DFT results

We ran r²SCAN on NiGaCm<sub>3</sub>S<sub>7</sub> in P6<sub>3</sub> and found that its Cm 5f orbital occupancy per atom is 7.1, its centroid of the occupied Cm 5f PDOS (VBM set to zero) is -2.55 eV, its S 3p PDOS per atom integrated over occupied states is 4.6 and its band center ε_3p − E<sub>VBM</sub> of occupied S states is -2.41 eV.
When Na5Dy4Si4O16F in I-4 is calculated with r²SCAN, the Dy 5d PDOS per atom integrated over occupied states is 1.2, the band center ε_5d − E<sub>VBM</sub> of occupied Dy states is -2.74 eV, the Si 3p PDOS per atom integrated over occupied states is 0.9, the band center ε_3p − E<sub>VBM</sub> of occupied Si states is -3.56 eV, the O 2p PDOS per atom integrated over occupied states is 5.1 and the band center ε_2p − E<sub>VBM</sub> of occupied O states is -1.95 eV.
When Ba3Zr2O7 in I4/mmm is calculated with r²SCAN, the Ba 5p PDOS per atom integrated over occupied states is 5.9, the band center ε_5p − E<sub>VBM</sub> of occupied Ba states is -10.63 eV, the Zr 4d PDOS per atom integrated over occupied states is 1.9, the band center ε_4d − E<sub>VBM</sub> of occupied Zr states is -2.58 eV, the O 2p PDOS per atom integrated over occupied states is 5.1 and the band center ε_2p − E<sub>VBM</sub> of occupied O states is -1.46 eV.
We ran r²SCAN on NbNi<sub>4</sub>P<sub>16</sub> (niobium nickel phosphide) in C2/c and found that its Nb 4d PDOS per atom integrated over occupied states is 4.5, its centre of gravity of the occupied Nb 4d states with respect to the Fermi energy is -3.29 eV, its Ni 3d PDOS per atom integrated over occupied states is 8.7, its centre of gravity of the occupied Ni 3d states with respect to the Fermi energy is -3.38 eV, its P 3p PDOS per atom integrated over occupied states is 3.4 and its centre of gravity of the occupied P 3p states with respect to the Fermi energy is -5.01 eV.
We ran r²SCAN on LaPt<sub>3</sub>Si (lanthanum platinum silicide) in I4mm and found that its La 5d PDOS per atom integrated over occupied states is 2.1, its centre of gravity of the occupied La 5d states with respect to the Fermi energy is -3.34 eV, its La 4f PDOS per atom integrated over occupied states is 0.2, its centre of gravity of the occupied La 4f states with respect to the Fermi energy is -2.58 eV, its Pt 5d PDOS per atom integrated over occupied states is 9.0 and its centre of gravity of the occupied Pt 5d states with respect to the Fermi energy is -3.81 eV.
When intermetallic TiNbWIr in F-43m is calculated with r²SCAN, the Ti 3d PDOS per atom integrated over occupied states is 2.8, the centre of gravity of the occupied Ti 3d states with respect to the Fermi energy is -2.46 eV, the Nb 4d PDOS per atom integrated over occupied states is 4.2, the centre of gravity of the occupied Nb 4d states with respect to the Fermi energy is -3.20 eV, the W 5d PDOS per atom integrated over occupied states is 5.2 and the centre of gravity of the occupied W 5d states with respect to the Fermi energy is -2.26 eV.
We ran r²SCAN on intermetallic NiIr<sub>2</sub> in Immm and found that its Ni 3d PDOS per atom integrated over occupied states is 8.8, its centre of gravity of the occupied Ni 3d states with respect to the Fermi energy is -2.05 eV, its Ir 5d PDOS per atom integrated over occupied states is 7.9 and its centre of gravity of the occupied Ir 5d states with respect to the Fermi energy is -4.10 eV.
When NbPtGe in Pnma is calculated with r²SCAN, the Ge 4p PDOS per atom integrated over occupied states is 2.9 and the centre of gravity of the occupied Ge 4p states with respect to the Fermi energy is -4.71 eV.
When PbPt<sub>2</sub>O<sub>4</sub> (lead platinum oxide) in P-1 is calculated with r²SCAN, the O 2p PDOS per atom integrated over occupied states is 4.9 and the centre of gravity of the occupied O 2p states with respect to the Fermi energy is -4.48 eV.
We ran r²SCAN on RuRhSi2 in Cm and found that its Ru 4d PDOS per atom integrated over occupied states is 7.5, its centre of gravity of the occupied Ru 4d states with respect to the Fermi energy is -2.95 eV, its Rh 4d PDOS per atom integrated over occupied states is 8.4, its centre of gravity of the occupied Rh 4d states with respect to the Fermi energy is -3.52 eV, its Si 3p PDOS per atom integrated over occupied states is 2.6 and its centre of gravity of the occupied Si 3p states with respect to the Fermi energy is -4.93 eV.
We ran r²SCAN on intermetallic Sc<sub>2</sub>NiPtBi<sub>2</sub> in Pm and found that its Sc 3d PDOS per atom integrated over occupied states is 1.8, its band center ε_3d − E<sub>VBM</sub> of occupied Sc states is -2.48 eV, its Ni 3d PDOS per atom integrated over occupied states is 9.0, its band center ε_3d − E<sub>VBM</sub> of occupied Ni states is -2.23 eV, its Pt 5d PDOS per atom integrated over occupied states is 9.0 and its band center ε_5d − E<sub>VBM</sub> of occupied Pt states is -4.07 eV.
We ran r²SCAN on intermetallic Fe<sub>4</sub>Ni<sub>7</sub>Cu in P-1 and found that its Fe 3d PDOS per atom integrated over occupied states is 6.7, its centre of gravity of the occupied Fe 3d states with respect to the Fermi energy is -3.28 eV, its Ni 3d PDOS per atom integrated over occupied states is 8.8, its centre of gravity of the occupied Ni 3d states with respect to the Fermi energy is -2.32 eV, its Cu 3d PDOS per atom integrated over occupied states is 9.7 and its centre of gravity of the occupied Cu 3d states with respect to the Fermi energy is -3.28 eV.
When Ge2Nb2O7 in P21 is calculated with r²SCAN, the Ge 4s PDOS per atom integrated over occupied states is 1.6, the band center ε_4s − E<sub>VBM</sub> of occupied Ge states is -4.40 eV, the Ge 4p PDOS per atom integrated over occupied states is 1.1, the band center ε_4p − E<sub>VBM</sub> of occupied Ge states is -3.34 eV, the Nb 4d PDOS per atom integrated over occupied states is 2.5 and the band center ε_4d − E<sub>VBM</sub> of occupied Nb states is -4.83 eV.
We ran r²SCAN on AcGeO<sub>6</sub>Ru in P-31c and found that its Ge 4p PDOS per atom integrated over occupied states is 0.9, its band center ε_4p − E<sub>VBM</sub> of occupied Ge states is -4.86 eV, its Ru 4d PDOS per atom integrated over occupied states is 5.5, its band center ε_4d − E<sub>VBM</sub> of occupied Ru states is -3.99 eV, its O 2p PDOS per atom integrated over occupied states is 4.8 and its band center ε_2p − E<sub>VBM</sub> of occupied O states is -2.92 eV.
We ran r²SCAN on Ca2NiPt3Sb4 in P-4m2 and found that its Ni 3d PDOS per atom integrated over occupied states is 9.0, its centre of gravity of the occupied Ni 3d states with respect to the Fermi energy is -1.48 eV, its Pt 5d PDOS per atom integrated over occupied states is 9.2, its centre of gravity of the occupied Pt 5d states with respect to the Fermi energy is -3.76 eV, its Sb 5s PDOS per atom integrated over occupied states is 1.7 and its centre of gravity of the occupied Sb 5s states with respect to the Fermi energy is -9.98 eV.
We ran r²SCAN on Nb<sub>5</sub>Se<sub>8</sub> (niobium selenide) in C2/m and found that its Nb 4d PDOS per atom integrated over occupied states is 4.1, its centre of gravity of the occupied Nb 4d states with respect to the Fermi energy is -2.75 eV, its Se 4p PDOS per atom integrated over occupied states is 4.4 and its centre of gravity of the occupied Se 4p states with respect to the Fermi energy is -3.53 eV.
We ran r2SCAN+rVV10 on cubic Cl<sub>3</sub>CsPb and found that its Cs 5p PDOS per atom integrated over occupied states is 6.0, its band center ε_5p − E<sub>VBM</sub> of occupied Cs states is -8.39 eV, its Pb 6s PDOS per atom integrated over occupied states is 1.9, its band center ε_6s − E<sub>VBM</sub> of occupied Pb states is -6.92 eV, its Pb 6p PDOS per atom integrated over occupied states is 1.3 and its Cl 3p PDOS per atom integrated over occupied states is 5.6.
We ran r2SCAN+rVV10 on Rb<sub>3</sub>Np<sub>2</sub>ZrS<sub>6</sub> (rubidium neptunium zirconium sulfide) in C2/m and found that its Rb 4p PDOS per atom integrated over occupied states is 6.0, its centre of gravity of the occupied Rb 4p states with respect to the Fermi energy is -12.62 eV, its Np 6d PDOS per atom integrated over occupied states is 2.0, its Np 5f PDOS per atom integrated over occupied states is 4.2, its centre of gravity of the occupied Np 5f states with respect to the Fermi energy is -1.18 eV and its Zr 4d PDOS per atom integrated over occupied states is 2.7.
We ran r²SCAN on Yb2Sn2O7 in Fd-3m and found that its Yb 5d PDOS per atom integrated over occupied states is 1.1, its band center ε_5d − E<sub>VBM</sub> of occupied Yb states is -2.81 eV, its Yb 4f PDOS per atom integrated over occupied states is 13.1, its band center ε_4f − E<sub>VBM</sub> of occupied Yb states is -1.35 eV, its Sn 5s PDOS per atom integrated over occupied states is 0.6 and its band center ε_5s − E<sub>VBM</sub> of occupied Sn states is -6.33 eV.
When BaPt2Si4 in I4/mmm is calculated with r²SCAN, the Ba 5p PDOS per atom integrated over occupied states is 6.0, the centre of gravity of the occupied Ba 5p states with respect to the Fermi energy is -13.53 eV, the Pt 5d PDOS per atom integrated over occupied states is 9.0, the centre of gravity of the occupied Pt 5d states with respect to the Fermi energy is -4.18 eV, the Si 3p PDOS per atom integrated over occupied states is 2.9 and the centre of gravity of the occupied Si 3p states with respect to the Fermi energy is -3.63 eV.
When Ca<sub>2</sub>PtCuN (calcium platinum copper nitride) in P4/mmm is calculated with r²SCAN, the Pt 5d PDOS per atom integrated over occupied states is 9.6, the centre of gravity of the occupied Pt 5d states with respect to the Fermi energy is -2.41 eV, the Cu 3d PDOS per atom integrated over occupied states is 9.5, the centre of gravity of the occupied Cu 3d states with respect to the Fermi energy is -3.23 eV, the N 2p PDOS per atom integrated over occupied states is 4.8 and the centre of gravity of the occupied N 2p states with respect to the Fermi energy is -3.16 eV.
When AlLiSeTe in Cc is calculated with r2SCAN+rVV10, the Al 3p PDOS per atom integrated over occupied states is 1.7, the Te 5s PDOS per atom integrated over occupied states is 1.7, the band center ε_5s − E<sub>VBM</sub> of occupied Te states is -10.25 eV, the Te 5p PDOS per atom integrated over occupied states is 4.7, the band center ε_5p − E<sub>VBM</sub> of occupied Te states is -1.48 eV and the Se 4p PDOS per atom integrated over occupied states is 4.8.
We ran r²SCAN on Mg14ZrSn in P-6m2 and found that its Zr 4d PDOS per atom integrated over occupied states is 4.1, its centre of gravity of the occupied Zr 4d states with respect to the Fermi energy is -0.98 eV, its Sn 5s PDOS per atom integrated over occupied states is 1.8, its centre of gravity of the occupied Sn 5s states with respect to the Fermi energy is -7.47 eV, its Sn 5p PDOS per atom integrated over occupied states is 4.2 and its centre of gravity of the occupied Sn 5p states with respect to the Fermi energy is -2.85 eV.
We ran r2SCAN+rVV10 on HoInTe2 in R-3m and found that its Te 5p PDOS per atom integrated over occupied states is 4.5 and its centre of gravity of the occupied Te 5p states with respect to the Fermi energy is -3.65 eV.
When KOsP (potassium osmium phosphide) in P4/nmm is calculated with r2SCAN+rVV10, the K 3p PDOS per atom integrated over occupied states is 6.0, the centre of gravity of the occupied K 3p states with respect to the Fermi energy is -15.36 eV, the Os 5d PDOS per atom integrated over occupied states is 7.2, the centre of gravity of the occupied Os 5d states with respect to the Fermi energy is -2.97 eV, the P 3p PDOS per atom integrated over occupied states is 3.6 and the centre of gravity of the occupied P 3p states with respect to the Fermi energy is -4.49 eV.
When intermetallic FeCo<sub>5</sub> in P-1 is calculated with r²SCAN, the Fe 3d PDOS per atom integrated over occupied states is 6.7, the centre of gravity of the occupied Fe 3d states with respect to the Fermi energy is -3.19 eV, the Co 3d PDOS per atom integrated over occupied states is 7.7 and the centre of gravity of the occupied Co 3d states with respect to the Fermi energy is -3.25 eV.
When LiHgPu<sub>2</sub>O<sub>8</sub> (lithium mercury plutonium oxide) in Cmmm is calculated with r2SCAN+U, the O 2p PDOS per atom integrated over occupied states is 4.5 and the band center ε_2p − E<sub>VBM</sub> of occupied O states is -2.71 eV.
We ran r2SCAN+rVV10 on Br<sub>2</sub>IPbRb in P4/mbm and found that its Rb 4p PDOS per atom integrated over occupied states is 6.0, its band center ε_4p − E<sub>VBM</sub> of occupied Rb states is -10.83 eV, its Pb 6s PDOS per atom integrated over occupied states is 2.0, its band center ε_6s − E<sub>VBM</sub> of occupied Pb states is -7.19 eV, its Pb 6p PDOS per atom integrated over occupied states is 1.5 and its I 5p PDOS per atom integrated over occupied states is 5.4.
When GdGeSbO6 in P312 is calculated with r²SCAN, the O 2p PDOS per atom integrated over occupied states is 5.0 and the band center ε_2p − E<sub>VBM</sub> of occupied O states is -2.00 eV.
When Fr<sub>3</sub>LaNb<sub>2</sub>O<sub>8</sub> (francium lanthanum niobium oxide) in P-3m1 is calculated with r²SCAN, the O 2p PDOS per atom integrated over occupied states is 4.9 and the band center ε_2p − E<sub>VBM</sub> of occupied O states is -1.16 eV.
We ran r²SCAN on Sc2IrGe2 in C2/m and found that its Ge 4p PDOS per atom integrated over occupied states is 3.1 and its centre of gravity of the occupied Ge 4p states with respect to the Fermi energy is -3.48 eV.
We ran r²SCAN on Ce<sub>3</sub>Nd<sub>5</sub>N<sub>8</sub> (cerium neodymium nitride) in R-3m and found that its Ce 5d PDOS per atom integrated over occupied states is 1.6, its centre of gravity of the occupied Ce 5d states with respect to the Fermi energy is -2.84 eV, its Ce 4f PDOS per atom integrated over occupied states is 1.0, its centre of gravity of the occupied Ce 4f states with respect to the Fermi energy is -1.08 eV, its Nd 5d PDOS per atom integrated over occupied states is 1.5 and its centre of gravity of the occupied Nd 5d states with respect to the Fermi energy is -2.67 eV.